ordered Hf₀.₅Zr₀.₅O₂ (Pc), defect pair of a fluorine-on-oxygen substitution and interstitial hydrogen (F_O–Hᵢ), O site, 1 Hf + 2 Zr neighbours at a mean 2.11 Å, net moment 1 μB at charge -1 and 0 μB at charge -2
functional: r2SCAN
remark: one charge is never the lowest (negative U); one vibration describes it poorly; from an extrapolated curve; such barriers missed their lab check, and real ones can be far lower
Marcus barrier for electron capture in charge state -1: 0.27 eV

gas-phase ion-pair formation e⁻ + In(NMe2)2 → In(NMe2)⁻ + NMe2⁺ (rearranged) + e⁻
functional: PBE0-D3(BJ)//ωB97X-D3(BJ)
remark: not checked against measurements
thermochemical threshold at 0 K: 6.25 eV

α-cristobalite SiO₂(101) surface with 4.9 single silanol groups per nm², band of the symmetric Si-C stretch of CH3 bonded to Si (mixed with the symmetric Si-O stretch of O bonded to two Si; one mode per cell) at the reacting site before the step O-SiMe3* + SiCl4 → O-SiCl3* + SiMe3Cl (earlier: SiMe3(NMe2) binds at O-H and loses NMe2 as HNMe2), cell area 1.6 nm²
functional: r²SCAN+rVV10
remark: not checked against measurements; less sure, as it couples to atoms that were held
absolute IR intensity A per cell (E-field perpendicular to the surface): 5.8 km/mol

amorphous In-Ga-Zn-O (In:Ga:Zn = 1:1:4), In atom (bonded to 4 O; 3.25 Å from the defect) at an O vacancy holding one H (charge -1; as H on metal; the missing O was bonded to 1 In, 1 Ga and 2 Zn; nearest metals Ga at 1.9 Å, Zn at 2.1 Å, In at 2.4 Å, Zn at 2.6 Å and In at 3.3 Å)
functional: r2SCAN
remark: not checked against measurements; a learned potential made the glass; it may ionize in a larger cell; metals trap two of the electrons, and in HSE06 such forms are almost never as stable as charge +1; without the cell's charged background, about 0.2 eV higher per unit of positive charge; with the core hole its sign may differ
initial-state indium 1s core-electron binding energy minus its mean value in the film without defects: 0.17 eV
initial-state In 1s core-level shift (CLS) from the same atom's binding energy in the pristine structure: -0.36 eV

cadmium sulfide CdS (F4̄3m), under [111] uniaxial tensile stress
functional: PBEsol
remark: the same calculation in r2SCAN missed its lab check
theoretical tensile strength, taken at the first true-stress peak: 11.0 GPa

the aqueous cleavage of the Si-O bond of SiF3-OSi(OH)3 (a cluster model of SiO2) by acid hydrolysis with H3O⁺, no further explicit waters, etchant at 1 mol/L, associative path
functional: PBE0-D3(BJ)/SMD//B3LYP-D4
remark: this method missed its lab check; with so few waters the separated reactants lie too high, so the etchant seems too reactive
Gibbs energy change ΔG for forming the prereaction complex from the separated reactants at 25 °C: -0.4 kJ/mol
ΔG_TS1 referenced to the separate reactants (Si–O bond making and H transfer, T = 25 °C): 110.6 kJ/mol
Gibbs free energy of the intermediate (adduct) relative to the separated reactants at 25 °C: 71.2 kJ/mol
G_rel of transition state 2 (H transfer and Si–O bond rupture, 25 °C, zero at the isolated reactants): 72.7 kJ/mol
Gibbs free energy of the product complex relative to the separated reactants at 25 °C: 49.3 kJ/mol

amorphous In-Ga mixed oxide with a molar In-to-Ga ratio of 3:1, O atom (bonded to 2 In and 2 Ga; 3.93 Å from the defect) at an O vacancy (charge 0; the missing O was bonded to 4 In; nearest metals In at 1.8 Å, In at 2.0 Å, In at 2.4 Å, In at 2.6 Å and In at 3.3 Å)
functional: LAK on r²SCAN geometries
remark: such values missed their lab check; a learned potential made the glass; it may ionize in a larger cell
electric quadrupole coupling constant C_Q of the O-17 nucleus: 3.06 MHz

interstitial H near the Al₂O₃/As-terminated GaAs(001) interface, 4.4 Å into the amorphous Al2O3 from interface 1, the upper As-terminated (001) face of GaAs against Al2O3, bonded to 1 O at charge +1, bonded to 1 Al at charge -1
functional: HSE06
remark: one site in one model; its depth differs with its charge; this method missed its lab check; includes rebonding
configuration coordinate displacement ΔQ for the +1/-1 transition: 11.8 amu^½ Å

fluorinated monoclinic HfO2(-111), with 18.3 F per nm², after adding 3.1 HF per nm², one impact of a neutral 25 eV Ar atom, incident along the normal, aimed at a point 0.1 Å from the highest Hf atom, on a line that passes 0.82 Å from F 1.7 Å above the top and 0.10 Å from Hf at the top, slab at 0 K
functional: PBEsol molecular dynamics
remark: not checked against measurements; one trajectory, not a mean
number of lost slab bonds between the atoms that remain, after relaxing: 1
N_new, new bonds in the slab between remaining atoms after relaxing: 0.00

amorphous Ga-Zn mixed oxide with a molar Ga-to-Zn ratio of 5:1, Ga atom (bonded to 4 O; to 5 O without the defect; 1.95 Å from the defect) at an O vacancy (charge +2; the missing O was bonded to 3 Ga and 1 Zn; nearest metals Ga at 1.9 Å, Ga at 2.3 Å, Zn at 2.5 Å, Ga at 2.8 Å and Ga at 3.0 Å)
functional: r2SCAN
remark: not checked against measurements; a learned potential made the glass; includes a lasting rearrangement of the glass; without the cell's charged background, about 0.2 eV higher per unit of positive charge; with the core hole its sign may differ
initial-state gallium 1s core-electron binding energy minus its mean value in the film without defects: 0.55 eV
initial-state Ga 1s core-level shift (CLS) from the same atom's binding energy in the pristine structure: 0.31 eV

β-Si₃N₄(0001) with respective NH₂ and NH surface densities of 6.0 and 6.0 nm⁻², reaction N-Zr(C5H5)(NH2)2* + NH3 → N-Zr(NH2)3* + CpH (co-reactant's ligand exchange; following N-H* + ZrCp(NMe2)3 → N-Zr(C5H5)(NMe2)2* + HNMe2 and then N-Zr(C5H5)(NMe2)2* + NH3 → N-Zr(C5H5)(NH2)(NMe2)* + HNMe2 and then N-Zr(C5H5)(NH2)(NMe2)* + NH3 → N-Zr(C5H5)(NH2)2* + HNMe2; the grafted Zr is bonded to one NH of the surface), 1.50 nm² supercell
functional: r²SCAN+rVV10
ZPE correction to the activation energy relative to the adsorbed state: -0.21 eV
ZPE contribution to the barrier height measured from the separated reactants: -0.08 eV
zero-point correction to the adsorption energy of the unreacted molecule: 0.13 eV
ZPE correction to the reaction energy from separated reactants to separated products: -0.04 eV

the gas-phase ligand exchange GaH(CH3)2 + AlH3 → GaH2(CH3) + AlH2(CH3)
functional: PBE0-D3(BJ)//ωB97X-D3(BJ)
remark: not checked against measurements
H(TS) − ΣH(isolated starting reactants) at 298 K for step 2 of 2 on the singlet path: -63.8 kJ/mol

the reaction Mo(CH2CHCH2)4* → Mo(CH2CHCH2)3(CH2CHCH)* + H* on Mo(110) precovered with 9.1 NH per nm², 1.75 nm² cell
functional: optB88-vdW//rev-vdW-DF2
remark: the same calculation in rev-vdW-DF2 missed its lab check on clean surfaces' barriers; the layer rearranges into a higher form than its reference, and a lower one may exist; the layer has a lower arrangement that the search missed; a lower path may have been missed
activation energy from the adsorbed reactant: 1.00 eV

single As vacancy near where HfO₂ meets the In-terminated (001) face of InAs, IF 1, upper cation-terminated (001) InAs face against HfO₂, depth 8.1 Å in InAs, NN: 4 In
functional: r2SCAN
remark: one site in one model; the same calculation in HSE06 missed its lab check
defect effective U parameter centered on charge state +2: -0.51 eV
defect effective U parameter centered on charge state +1: 0.92 eV
defect effective U parameter centered on charge state 0: -0.12 eV
defect effective U parameter centered on charge state -1: 0.55 eV

Ru(0001) (clean), band of the antisymmetric N-C stretch of CH3 bonded to N (mixed with the rock of CH3 bonded to N; the higher in wavenumber of 2 such; 4 modes per cell) at the reacting site after the step Ta(NMe2)5 → Ta(NMe2)4* + NMe2*, cell area 1.0 nm²
functional: PBEsol
remark: such values missed their lab check in r2SCAN+rVV10; another conformer than in r2SCAN+rVV10; the product may have lower forms
intensity-weighted centroid of the harmonic frequencies: 1153 cm-1

uncoated ZrN(100) substrate, ordered monolayer of the phosphonic acid C4H11O3P (R-PO(OH)2 → RPO3H* + ½ H2, R = butyl), 3.18 × 10¹⁴ molecules/cm², 1 per cell
functional: optB88-vdW on rev-vdW-DF2 geometries
remark: not checked against measurements
reaction energy per molecule relative to the uncoated surface and gas-phase molecules (negative = favorable): -4.50 eV

SiH₂Cl₂(ads) → SiHCl₂(ads) + H(ads) on Si-terminated RhSi(011), MnP structure with axes b < a < c, at an F precoverage of 10.1 nm⁻², surface cell area 1.58 nm²
functional: RPBE//rev-vdW-DF2
remark: the layer has a lower arrangement that the search missed; the surface itself rearranges; counts from the reactant's rearranged layer; may include a further rebuilding of the surface; any barrier to entering the layer is left out
apparent activation barrier, referenced to the gas-phase reactant: 0.87 eV

non-crystalline SnO₂, one Ne atom, at one cell's bottleneck, in a ring of 5 Sn and 5 O atoms, centred 1.67 Å from the nearest atom of the undisturbed glass, closest contact Ne to O 2.22 Å
functional: PBE0-D3(BJ) on r²SCAN+rVV10 geometries
remark: not checked against measurements; a learned potential made the glass
permeation activation energy EP (maximum along the most favorable pathway through the glass, measured from the free gas): 1.90 eV
diffusion activation energy ED (maximum along the most favourable pathway through the glass, measured from the most stable site): 1.56 eV

a-InGaZnO₄ cooled at a rate of 3 × 10¹² K/s, O atom (bonded to 1 In and 2 Ga; 2.71 Å from the defect) at an O vacancy holding one H (charge -1; as H on metal; the missing O was bonded to 2 In and 1 Zn; nearest metals In at 1.8 Å, In at 1.9 Å, Zn at 2.2 Å, Ga at 3.3 Å and Zn at 3.5 Å)
functional: r2SCAN
remark: not checked against measurements; a learned potential made the glass; it may ionize in a larger cell; metals trap two of the electrons, and in HSE06 such forms are almost never as stable as charge +1; without the cell's charged background, about 0.2 eV higher per unit of positive charge; with the core hole its sign may differ
initial-state oxygen 1s core-electron binding energy minus its mean value in the film without defects: -0.43 eV
initial-state O 1s core-level shift (CLS) from the same atom's binding energy in the pristine structure: -0.20 eV

bare, distorted (100) surface of cubic TaN, N atom (bonded to 3 C, and to Ta of the surface) of intact adsorbed NMe3, coverage 0.65 × 10¹⁴ cm⁻²
functional: RPBE ΔSCF on r²SCAN+rVV10 geometries
remark: not checked against measurements; the thin slab distorts; the surface is metastable, as it has a lower form; the slab is probably too thin, so it may be 0.4 eV off; the hole is probably overscreened in this small cell
core-level N 1s binding-energy shift (relative to N bonded to 3 C in gaseous NMe3, after adding the adsorbate-free surface's work function): -0.09 eV

bare Rh(111), band of the Rh-C stretch of CH2 bonded to C and Rh (one mode per cell) at the reacting site after the step ZnEt2 → ZnEt* + Et*, 1.0 nm² cell
functional: PBEsol
remark: not checked against measurements; the product may have lower forms
absolute IR intensity A per cell (E-field perpendicular to the surface): 0.0 km/mol

solid Pd(C8H12NO4)2 (C8H12NO4 has SMILES CCC(=N)C(C(=O)OC)=C([O-])OC), molecular solid, space group: P21/c, formula units per primitive cell: 4
functional: PBE0-D4//rev-vdW-DF2
remark: the same calculation in rev-vdW-DF2 missed its lab check on differences between like compounds
vibrationless sublimation energy Δ_subE at 0 K: 178.9 kJ/mol
enthalpy of sublimation at 298 K, estimated as the static sublimation energy minus 2RT: 174.0 kJ/mol
D4 contribution to ΔE_sub (static): 167.1 kJ/mol

the (110) surface of α-PbO2-type (Pbcn) GeO2, with water at a chemical potential of -1.0 eV from a free molecule's energy at 0 K, lowest termination found
functional: r²SCAN+rVV10
remark: this method missed its lab check
surface formation energy: 0.66 J m⁻²

4H-SiC, ruthenium-on-silicon substitution (RuSi), 4H polytype, charge +1, spin 1/2, on the hexagonal site of Si, about C1 symmetry, nucleus: Si with 4 C at 1.87 to 1.90 Å, 3.11 Å from the atom with the most spin
functional: HSE06
remark: sensitive to the k-mesh
Voronoi spin population of the atom: 0.010 electrons
Ns↑ − Ns↓ in the atom's PAW sphere: 0.002 electrons
integrated p spin density inside the atomic PAW sphere: 0.006 electrons
atomic d spin population ρd (PAW sphere): 0.001 electrons

amorphous In-Ga-Zn-O (In:Ga:Zn = 2:1:2), O atom (of a hydroxyl; neighbours Zn at 2.07 Å (which has 4 O), In at 2.13 Å (6 O), In at 2.19 Å (5 O); H at 0.998 Å; 1.0 Å from the defect) at interstitial H (charge +1; as a hydroxyl; nearest metals Zn at 2.4 Å, Zn at 2.4 Å, In at 2.5 Å, In at 2.6 Å and Ga at 2.7 Å), spectral broadening 1 eV, measured ZnO peak used as the energy calibration standard
functional: r²SCAN with a full core hole
remark: not checked against measurements; a learned potential made the glass
σ_peak (O K-edge absorption, 1st of 3 peaks): 0.91 Mb
X-ray absorption cross-section σ at the 2nd of 3 O K-edge peaks: 1.67 Mb
photoabsorption cross-section σ at the 3rd of 3 O K-edge peaks: 0.35 Mb

gaseous As(OMe)3, name: trimethoxyarsine
functional: binary-encounter-Bethe (BEB) theory on G0W0 levels//ωB97X-D3(BJ)
remark: not checked against measurements
total electron-impact ionization cross section at 70 eV: 17.8 Å²
total electron-impact ionization cross section at 100 eV: 17.7 Å²
total electron-impact ionization cross section at 200 eV: 14.4 Å²
total electron-impact ionization cross section at 500 eV: 8.63 Å²
total electron-impact ionization cross section at 1000 eV: 5.27 Å²

AlH2(acac) adsorbed on Al/Cu-terminated θ-CuAl2(101), acac: acetylacetonate
functional: detailed balance with unit sticking on rev-vdW-DF2
remark: this method missed its lab check on binding energies
log10 of the rate constant for desorption in s⁻¹ at 200 °C: 3.6
log10 of the rate constant for desorption in s⁻¹ at 300 °C: 6.4
log10 of the rate constant for desorption in s⁻¹ at 400 °C: 8.3

splitting of surface-bound SiH₂I₂ into adsorbed SiHI₂ and one hydrogen adatom on the silicon-terminated (101̄2) face of TaSi₂ precovered with 9.2 chlorine atoms per square nanometer, surface cell area 1.53 nm²
functional: RPBE//rev-vdW-DF2
remark: the layer has a lower arrangement that the search missed; the surface itself rearranges; counts from the reactant's rearranged layer; the top may be too high, as its layer is in a higher form than the reactant's; may include a further rebuilding of the surface; the layer is metastable; it binds differently on the clean surface; the clean surface's value is doubtful
change in transition-state energy from the clean surface, with both energies relative to the gas: 3.31 eV

otherwise H-terminated Si(001)-(2×1), reaction B(C2H5)2* → BH(C2H5)* + C2H4(g) (β-hydride elimination; the group's β H atom goes to the B atom that bore the alkyl) at the two atoms of one dimer (Si-B(C2H5)2 and Si-H), 2.36 nm² supercell
functional: HSE06-D3(BJ)//r²SCAN+rVV10
remark: not checked against measurements
reaction energy ΔE with the products at infinite separation: 1.77 eV

amorphous In-Ga-Zn-O (In:Ga:Zn = 4:1:1), O atom (bonded to 2 In and 1 Ga; 2.63 Å from the defect) at an O vacancy holding two H (charge +2; as one H on metal and a hydroxyl; the missing O was bonded to 3 In; nearest metals In at 2.1 Å, In at 2.1 Å, In at 2.2 Å, In at 3.0 Å and In at 3.5 Å)
functional: r2SCAN
remark: such values missed their lab check; a learned potential made the glass; the structure isn't a minimum in HSE06
electric quadrupole coupling constant C_Q of the O-17 nucleus: 6.11 MHz
EFG asymmetry parameter η: 0.49

Cl substituting for Co at the coincidence interface of Si-terminated CoSi2(111) with Ru(0001), substituting on the most compressed Co site, one solute atom per 0.86 nm², matched at 7:13 surface cells, rotated by 5.2°, Ru strained by 2% and 2%
functional: r2SCAN
remark: not checked against measurements; an idealized interface, with no sites tried inside the Ru; the solute relaxes over 1 Å off that site
bulk-to-segregation-site energy difference for the solute, substitutional in bulk CoSi₂ as reference (negative = exothermic segregation): 0.32 eV

isolated Ta atom on suspended defect-free single-layer 2H-WSe₂, strained 2% biaxially in tension, at the transition state for crossing the sheet
functional: r²SCAN+rVV10
remark: the top is a crossing of two electronic states
absolute out-of-plane displacement from the sheet mid-plane: 2.92 Å
Ta Bader charge: 0.89 e
r_min(Ta–Se): 2.44 Å
r_min(Ta–W): 2.93 Å
energy required to deform the sheet: 0.90 eV